Q: What does HSE06+D3(BJ) give for ZrPt4S5Se5 in Cm?
A: The computed width of the largest electronic gap close to E<sub>F</sub> is 0.649 eV and the computed energy gap between occupied and unoccupied states is 0.649 eV.

Task: estimate the MS2 result for NbRhNi4 in F-43m.
Answer: near-Fermi-level density of states (DOS, window half-width ≈ 0.4 eV) 0.979 states/eV per atom

Task: estimate the PBEsol result for BeNa2SiSe4 in I-4.
Answer: average electron effective mass 0.23 m_0

Q: What does r2SCAN give for rhombohedral CdHg<sub>3</sub>Se<sub>3</sub>Te in No. 160?
A: The V/N is 31.0 Å³ per atom.

Q: What does r2SCAN give for triclinic La<sub>3</sub>Ni<sub>2</sub>Au<sub>2</sub> in No. 2?
A: The V/N is 24.0 Å³ per atom.

Q: What does HSE06 give for orthorhombic HfSc<sub>5</sub>Au<sub>8</sub> in No. 65?
A: The computed E<sub>g</sub> is 0.00 eV.

Q: What does optPBE-vdW give for the (100) surface of tetragonal CaSc<sub>2</sub>Pd<sub>2</sub> in No. 127 (3.9 Å thick film)?
A: The near-Fermi-level density of states (DOS, window half-width ≈ 0.2 eV) is 1.164 states/eV per atom.

Q: What does PBEsol give for the (100) surface of tetragonal MgZr<sub>2</sub>Sn in No. 139 (6.5 Å thick film)?
A: The near-Fermi-level density of states (DOS, window half-width ≈ 0.2 eV) is 1.060 states/eV per atom.

Q: What does r2SCAN give for the (100) surface of tetragonal Fe<sub>8</sub>Co in No. 139 (8.4 Å thick film)?
A: The near-Fermi-level density of states (DOS, window half-width ≈ 0.2 eV) is 0.710 states/eV per atom, the spin polarization ratio near the Fermi energy is -63.89 % and the largest atomic spin magnetic moment is 3.261 Bohr magnetons.

Q: What does r2SCAN give for Cd substituting for W in D019 WIr3 in P63/mmc (1 in 6)?
A: The unit-cell parameter a is 5.514 angstrom, the cell length c is 4.425 angstrom, the mean distance between the dopant and its 12 nearest neighbours is 2.793 angstrom and the change in average atomic volume is 0.862 %.

Task: estimate the HSE06 result for the (010) surface of monoclinic Sr<sub>3</sub>Mg<sub>2</sub>Al<sub>4</sub> in No. 12 (7.2 Å thick film).
Answer: computed E<sub>g</sub> 0.00 eV

Q: What does BEEF-vdW give for a 2D slab of Sb<sub>3</sub>Se<sub>4</sub>?
A: The vacuum work function is 4.74 eV.

Q: What does LDA give for Sb substituting for S (site 1 of 2) in 4Hb-TaS2 in P63/mmc (1 in 24)?
A: The near-Fermi-level density of states (DOS, window half-width ≈ 0.4 eV) is 0.529 states/eV per atom.

Task: estimate the PBEsol result for the (001) surface of monoclinic NbV<sub>2</sub>Ga<sub>2</sub> in No. 12 (9.7 Å thick film).
Answer: near-Fermi-level density of states (DOS, window half-width ≈ 0.2 eV) 1.025 states/eV per atom, spin polarization ratio near the Fermi energy -1.72 % and largest atomic spin magnetic moment 1.038 Bohr magnetons

Q: What does PBEsol give for Ru substituting for Ir in Fe7Ir in P4/mmm (1 in 4)?
A: The unit-cell parameter a is 4.024 angstrom, the cell length c is 5.696 angstrom, the mean distance between the dopant and its 8 nearest neighbours is 2.478 angstrom and the change in average atomic volume is -0.404 %.

Task: estimate the BEEF-vdW result for NiSeO3 in Pnma (remark: not the ground state).
Answer: net magnetization 0.40 μB per atom

Q: What does SevenNet-0+D3(BJ) (machine-learned potential) give for orthorhombic CaHfBr<sub>6</sub> in No. 51?
A: The Hill shear modulus is 10.34 GPa, the VRH-averaged elastic modulus E is 27.15 GPa, the highest zone-center phonon frequency of the computed cell is 220.4 cm^-1 and the VRH Poisson's ratio is 0.313.

Task: estimate the r²SCAN+D3(BJ) result for the (100) surface of tetragonal HfGe<sub>2</sub>BiO<sub>8</sub> in No. 119 (6.8 Å thick film).
Answer: surface energy 0.96 J/m2

Task: estimate the PBEsol result for YCuSi in P63/mmc.
Answer: near-Fermi-level density of states (DOS, window half-width ≈ 0.4 eV) 0.451 states/eV per atom

Q: What does r2SCAN give for orthorhombic Ti<sub>2</sub>W<sub>10</sub>AlCu<sub>3</sub> in No. 42?
A: The ρ<sub>calc</sub> is 14.89 g/cm³, the mean nearest-neighbor separation is 2.526 angstrom, the unit-cell parameter a is 9.899 angstrom, the b lattice parameter is 9.919 angstrom, the cell length c is 9.778 angstrom and the mean separation ⟨d⟩ between aluminum and its 12 closest neighbors is 2.762 angstrom.

Q: What does r2SCAN give for Na substituting for Sr in tetragonal SrGaSi in No. 109 (1 of 10 replaced)?
A: The unit-cell parameter a is 4.379 angstrom, the cell length c is 14.64 angstrom, the mean distance between the dopant and its 12 nearest neighbours is 3.296 angstrom and the change in average atomic volume is -0.852 %.

Q: What does SG4 give for the (001) surface of monoclinic PtCuAl<sub>4</sub> in No. 12 (7.0 Å thick film)?
A: The near-Fermi-level density of states (DOS, window half-width ≈ 0.2 eV) is 0.424 states/eV per atom.

Task: estimate the r²SCAN+D3(BJ) result for a 2D slab of monoclinic USb<sub>2</sub>O<sub>6</sub> in No. 12 (thickness 1 layer).
Answer: hole conductivity effective mass (directional harmonic mean) 2.159 m_0

Q: What does PET-OMAD-S (machine-learned potential) give for tetragonal CaSc<sub>2</sub>In<sub>3</sub> in No. 123?
A: The minimum optical phonon frequency ω<sub>min</sub> at the Γ point (imaginary modes negative) is 72.46 cm^-1.

Task: estimate the HISS result for a 2D slab of trigonal SbSe<sub>2</sub> in No. 164 (thickness of 5 layers).
Answer: vacuum work function 5.66 eV

Task: estimate the OFR2 result for monoclinic Fe<sub>2</sub>Co<sub>3</sub>Ga in No. 10.
Answer: net magnetization 1.65 μB per atom

Q: What does r²SCAN+rVV10 give for L12 Ni<sub>3</sub>Ge in No. 221?
A: The near-Fermi-level density of states (DOS, window half-width ≈ 0.4 eV) is 0.640 states/eV per atom.

Task: estimate the r²SCAN+D3(BJ) result for Sr substituting for Ca in trigonal Ca<sub>2</sub>Bi<sub>2</sub>Se<sub>5</sub> in No. 164 (1 of 8 replaced).
Answer: unit-cell parameter a 4.175 angstrom, cell length c 16.64 angstrom, mean distance between the dopant and its 6 nearest neighbours 3.029 angstrom and change in average atomic volume 0.893 %

Q: What does HSE06 give for Hg substituting for Au (site 3 of 4) in monoclinic Pd<sub>3</sub>Au<sub>8</sub> in No. 12 (1 of 24 replaced)?
A: The near-Fermi-level density of states (DOS, window half-width ≈ 0.4 eV) is 0.235 states/eV per atom.

Q: What does PBEsol give for a neutral Ir vacancy in tetragonal BaIrRhP<sub>2</sub> in No. 119 (supercell size: 25 atoms)?
A: The near-Fermi-level density of states (DOS, window half-width ≈ 0.4 eV) is 0.532 states/eV per atom.

Task: estimate the HSE06 result for Sc8In2Ga2ON11 in Cm (remark: doubtful: the k-mesh, or the interpolation on it, may be too coarse).
Answer: computed width of the largest electronic gap close to E<sub>F</sub> 1.973 eV

Q: What does HSE06 give for the (10-10) surface of rhombohedral Pt<sub>2</sub>NiAl<sub>4</sub> in No. 166 (3.6 Å thick film)?
A: The near-Fermi-level density of states (DOS, window half-width ≈ 0.2 eV) is 0.391 states/eV per atom.